Calculated properties

| formula | space group | method | remark | result |
|---|---|---|---|---|
| NaInS2 | No. 166 | DFT (r2SCAN) | - | decomposition energy for release of solid S 1.58 eV per S atom; weight loss as sulfur in the first decomposition step 7.9 % |
| BaSnS2 | No. 14 | r2SCAN+rVV10 | - | decomposition energy for release of solid S 1.23 eV per S atom; weight loss as sulfur in the first decomposition step 10.0 % |
| K2CaY2S5 | No. 160 | r2SCAN+rVV10 | the crystal is unstable | decomposition energy for release of solid S 3.96 eV per S atom |
| ThP2S6 | P42/m | r2SCAN+rVV10 | - | decomposition energy for release of solid S 0.48 eV per S atom; weight loss as sulfur in the first decomposition step 26.4 % |
| La2ZrS5 | No. 15 | DFT (r2SCAN) | the crystal is unstable | decomposition energy for release of solid S 1.65 eV per S atom |
| K2MgSc2S5 | No. 160 | r2SCAN+rVV10 | the crystal is unstable | decomposition energy for release of solid S 3.13 eV per S atom |
| Ra2PbSn2S5 | P-1 | r2SCAN+rVV10 | the crystal is unstable | decomposition energy for release of solid S 1.16 eV per S atom |
| RbCuS | No. 194 | DFT (r2SCAN) | the crystal is unstable | decomposition energy for release of solid S 0.84 eV per S atom |